Calculated properties

Q: What does PBEsol give for Cr7Nb6 in R-3m?
A: The bulk modulus is 226 GPa.

Task: estimate the a hydrogen-like model (on r2SCAN's band mass) result for Li at an interstitial site (Li_i) in C7Y4 in P21/c (remark: a hydrogen-like estimate).
Answer: defect's donor level, below the conduction-band bottom 0.00 eV and defect's deepest level, from the nearer band edge 0.00 eV

Q: What does r2SCAN+rVV10 give for BiK2Sn (230) in Pbcm (remark: perhaps lowered by a distortion)?
A: The surface energy is 0.42 J/m².

Task: estimate the r2SCAN result for Bi4O11Ta2 in P-1.
Answer: density 9.22 g/cm³, energy above competing phases -2 meV/atom and cohesive energy 5.41 eV/atom
Experiment gives Bi4O11Ta2 (phase not stated) a density of 9.306 g/cm³ (from XRD lattice parameters).

Q: What does HSE06 with spin-orbit coupling give for cadmium sulfate (CdSO4) in Cmcm?
A: The computed band gap is 5.03 eV.

Q: What does r2SCAN+rVV10 give for O13Sr5V3 in P63/m?
A: The largest atomic moment is 0.89 μB, the magnetisation is 0.00 T and the lead of parallel spins over the best other order is -5 meV per magnetic atom.

Task: estimate the PBEsol result for C8Sc15V in P3m1.
Answer: formation energy -0.44 eV per atom

Task: estimate the a hydrogen-like model (on r2SCAN+rVV10's band mass) result for Y at an interstitial site (Y_i) in scandium(III) telluride (Sc2Te3) in Fddd (remark: a hydrogen-like estimate).
Answer: defect's donor level by HSE06, below the conduction-band bottom 0.01 eV and defect's deepest level by HSE06, from the nearer band edge 0.09 eV